Calculated properties

According to r2SCAN+rVV10, a CuAgI2(001) slab in I-42d has an E_surf of 0.26 J/m2.
According to r2SCAN, the point defect H_i in Al9Re8Ge7 in P4mm has a binding energy of an extra hydrogen atom to the host lattice of -0.09 eV, a relaxation volume Ω_rel of an interstitial hydrogen atom of 2.5 Å^3 and a change in total magnetization of the cell upon insertion of one H atom of 0.00 Bohr magnetons.
At the r2SCAN+rVV10 level, Sn2RaSe5 in Pbam shows a cell volume per atom of 30.2 A^3/atom.
At the r2SCAN+DMFT at 600 K with a fixed double counting, paramagnetic level, AlHfFe2 in Fm-3m (double counting: fixed, kelvin: 600) shows a band gap of the paramagnetic state from DMFT of 0.0 eV.
At the r2SCAN level, TaHfLuN4 in P2_1 shows a modulus of elasticity in shear of 134 GPa and an E-modulus of 331 GPa.
At the r2SCAN+rVV10 level, Mg5InAl9Te20 in I-4 shows a calculated density of 4.43 g/cc, an energy relative to competing phases of 0 meV/atom and an E_coh of 3.41 eV per atom.
According to HSE06, ZnMg2Te3 in Cmc2_1 has a net spin moment of 0.00 μ_B/atom.
At the r2SCAN level, Pt8Ga in I4/mmm shows a cell volume per atom of 15.1 A^3/atom.
According to HSE06, WTe2S2O15 in Cc has a theoretical minimum direct energy gap of 2.65 eV.
At the r2SCAN level, HgCaRb2F6 in P2_1/c shows a calculated density of 4.88 g/cc, an energy relative to competing phases of 2 meV/atom and an E_coh of 3.88 eV per atom.
According to r2SCAN, Sr5Ge3 in P4/ncc has a net spin moment of 0.00 μ_B/atom.
According to r2SCAN, a Zr3GeO8(100) slab in I-42m has an E_surf of 1.57 J/m2.
At the r2SCAN level, Zn7HgMg24O32 in P4/mmm shows a calculated density of 4.73 g/cc and an energy relative to competing phases of 52 meV/atom.
At the r2SCAN level, GaHg2AgS4 in P4_2/n shows a theoretical Eg of 2.24 eV.
According to G0W0 with spin-orbit coupling, IrAsSe in Pca2_1 has a theoretical Eg of 1.71 eV.
According to HSE06, Ta2CSeS in P321 has a theoretical Eg of 0.00 eV.
At the r2SCAN level, LaHf2NbN4 in P21/m shows a theoretical Eg of 0.00 eV.
At the HSE06 level, Zn2Li5N3 in R3m shows a theoretical minimum direct energy gap of 1.57 eV.
When Ba2YCu3O6 (P4/mmm) is measured, the ordered moment is 0.64 μB (for Cu, low temperature, neutron diffraction). According to r2SCAN, tetragonal Ba2YCu3O6 in P4/mmm has a maximum local magnetic moment of 0.50 Bohr magnetons, a μ0M of 0.00 T and a magnetic energy difference ΔE = E_other − EFM (lowest-energy other order) of -63 meV per magnetic atom.
At the PBEsol level, Ga3Ca3Ge2SbO14 in P321 shows a theoretical Eg of 3.20 eV.
According to r2SCAN+rVV10, La4TlK3Se8 in R-3m has an E_f of -1.98 eV per atom.
At the BEEF-vdW level, Mg23Ca6 in Fm-3m shows an E_f of -0.07 eV per atom.
According to r2SCAN, Al20Ga3Nb5Hf2 in Cmmm has an E_f of -0.41 eV per atom.
At the r2SCAN+U+rVV10 level, CuN2O6 in Pmc2_1 shows a maximum local magnetic moment of 0.70 Bohr magnetons, a μ0M of 0.00 T and a magnetic energy difference ΔE = E_other − EFM (lowest-energy other order) of -16 meV per magnetic atom.